First-principles data

gas-phase reaction CoCp(CO)2 + Si(OCH3)(OSiH3)3 → Co(CH3O)(CO)2 + Si(OSiH3)3(cyclo[CHCHCHCHCH]), second reactant: a molecular model of a methoxy group; surface modeled: silica / PBE0-D3(BJ)//ωB97X-D3(BJ) (remark: not checked against measurements) / reaction enthalpy at 298 K: 216.3 kJ/mol
rhombohedral barium titanate, antimony incorporated on the titanium sublattice (Sb<sub>Ti</sub>) / hybrid DFT (HSE06) (remark: this charge state isn't settled) / distance from the Sb atom to its nearest neighbour, O (charge +1): 1.97 Å / displacement of the Sb atom from the lattice site (charge +1): 0.17 Å / distance from the Sb atom to its nearest neighbour, O (charge 0): 1.97 Å / displacement of the Sb atom from the lattice site (charge 0): 0.20 Å / distance from the Sb atom to its nearest neighbour, O (charge -1): 2.04 Å / displacement of the Sb atom from the lattice site (charge -1): 0.19 Å
amorphous 5:1:3 indium-gallium-zinc oxide, Zn atom (bonded to 4 O; 3.54 Å from the defect) at an O vacancy with one H 3.8 Å away (charge -1; as H on metal; the missing O was bonded to 1 Ga and 2 Zn; the metals nearest to the vacant site are In at 1.6 Å, In at 1.8 Å, Zn at 1.9 Å, Zn at 3.5 Å and In at 3.6 Å) / HSE06 on r2SCAN geometries (remark: such values missed their lab check; a learned potential made the glass; it may ionize in a larger cell; metals trap two of the electrons, and in HSE06 such forms are almost never as stable as charge +1) / quadrupole coupling C_Q of ⁶⁷Zn: 28.5 MHz
clean (-111) face of HfO<sub>2</sub> in the monoclinic phase, surface Hf atom (bonded to 6 O, and to C of the adsorbate; 0.9 Å below the adsorbate-free surface's top heavy atom; one of 2 alike) beside the adsorbed product of the step CCTBA → CO* + C11H10Co2O5* (CCTBA dissociates at its Co-C bond), surface coverage 0.76 nm⁻² / HSE06 ΔSCF on r2SCAN+rVV10 geometries (remark: its lab check passed, but had no case like this; the product may have lower forms; less sure, as electrons probably drifted into a level that the hole pulls down; less sure for a transition metal in a compound) / core-level Hf 4f7/2 binding-energy shift (relative to the substrate's own line): -0.12 eV
amorphous 2:3:1 indium-gallium-zinc oxide, Ga atom (bonded to 4 O at 1.85 to 1.87 Å), pristine, quenched model 3 / DFT (r2SCAN) (remark: such values missed their lab check; a learned potential made the glass) / quadrupole coupling C_Q of ⁷¹Ga: 25.3 MHz / field-gradient asymmetry η: 0.27
wurtzite gallium nitride (space group P6<sub>3</sub>mc), lithium–boron defect pair (Li<sub>Ga</sub>–B<sub>Ga</sub>), overall spin moment 1 μB when the defect charge is -1, 0 μB when it is -2 / DFT (r2SCAN) (remark: this method missed its lab check) / transition level above valence band (-1/-2): 0.88 eV / transition level below conduction band (-1/-2): 1.48 eV
isolated Ni adatom on the bare InP(110) surface / r2SCAN+rVV10 (remark: this method missed its lab check on metal adatoms; one such structure, met by chance) / adsorption energy from the free atom, once it has entered or rearranged the surface: -3.769 eV
amorphous 1:3:6 indium-gallium-zinc oxide, O atom (bonded to 1 Ga and 3 Zn; 3.59 Å from the defect) at interstitial H (charge -1; as a hydroxyl; nearest metals Zn at 2.6 Å, Zn at 2.6 Å, Zn at 2.6 Å, Ga at 2.7 Å and Zn at 2.7 Å) / LAK on r2SCAN geometries (remark: such values missed their lab check; a learned potential made the glass; metals trap two of the electrons, and in HSE06 such forms are almost never as stable as charge +1; includes a lasting rearrangement of the glass) / quadrupole coupling C_Q of ¹⁷O: -1.86 MHz
cation–anion co-doped tetragonal ZrO<sub>2</sub> (P42/nmc) with La on 3.12% of cation sites and Cl on 1.56% of anion sites, fully relaxed, single Zr<sub>31</sub>LaO<sub>63</sub>Cl SQS / DFT (LDA) (remark: the same calculation in r2SCAN+rVV10 missed its lab check) / energy relative to the polar Pca21 phase: 28.8 meV per formula unit
near-interface C dangling bond with three Si neighbours in SiO<sub>2</sub> on the polar 4H-SiC surfaces, 0.8 Å into the 4H-SiC from interface 2, the C face, (000-1), of 4H-SiC against SiO2, total charge +1, reaction: among the atoms of C-H + H on an anion, a step that breaks O-H and forms C-H / hybrid DFT (HSE06) (remark: one path at one site in one model; this method missed its lab check) / energy of the final state relative to the neutral dangling bond alone, H2 in the gas and a hole at the valence edge of 4H-SiC: -1.98 eV
trinickel silicide (space group Pm-3m), cobalt incorporated on the nickel sublattice (Co<sub>Ni</sub>) / DFT (r2SCAN) / Bader charge of Co: -0.03 e / magnetic moment of Co: 1.18 μB / relaxation volume: 0.4 Å³ / shortest Co-Si distance: 2.44 Å / shortest Co-Ni distance: 2.45 Å
anatase TiO<sub>2</sub>(001) hydroxylated to 4.7 terminal OH groups/nm², surface Ti atom (bonded to 5 O, and to O of the adsorbate; 1.5 Å below the adsorbate-free surface's top heavy atom) beside the adsorbed product of the step O-H* + Ti(OMe)4 → O-Ti(OMe)3* + MeOH, surface coverage 0.78 nm⁻² / r2SCAN ΔSCF on r2SCAN+rVV10 geometries (remark: its lab check passed, but had no case like this; the real surface's full reconstruction is left out; its calibration, in a metal, may not carry over; the product may have lower forms; less sure for a transition metal in a compound) / core-level Ti 2p3/2 binding energy (from the vacuum level of the adsorbate-free surface, calibrated to one measured line): 463.39 eV
amorphous 5:1:6 indium-gallium-zinc oxide, O atom (bonded to 2 In and 2 Zn; 3.99 Å from the defect) at interstitial H (charge +1; as a hydroxyl; nearest metals Ga at 2.6 Å, In at 2.7 Å, In at 2.8 Å, In at 2.9 Å and Zn at 3.3 Å) / HSE06 on r2SCAN geometries (remark: such values missed their lab check; a learned potential made the glass) / quadrupole coupling C_Q of ¹⁷O: -2.12 MHz
SiH3CH3 adsorbed on Si-terminated C54-TiSi2(111) precovered with 8.8 Si per nm², 1.36 nm² cell / RPBE//rev-vdW-DF2 (remark: the same calculation in rev-vdW-DF2 missed its lab check on clean surfaces; it binds differently on the clean surface) / change in adsorption energy from the clean surface (positive if weaker): -0.02 eV
hydroxylated wurtzite ZnO(0001), with 5.6 bridging OH per nm², ordered monolayer of the aminosilane C10H17NSi (O-H* + R-SiMe2(NMe2) → O-SiMe2R* + HNMe2, R = phenyl), 2-molecule cell, 2.77 molecules/nm² / optB88-vdW on rev-vdW-DF2 geometries (remark: this kind of calculation missed its lab check; the polar slab has an unscreened field; such changes were mostly too negative; includes a rearrangement of the surface) / change in work function on coating (the step in the vacuum level, with no band bending): 1.18 eV
gas-phase dissociation TiCp(OMe) → TiCp + OCH3 / CCSD(T)//ωB97X-D3(BJ) (remark: not checked against measurements; a ground state's spin is unsure) / bond dissociation energy at 0 K: 5.19 eV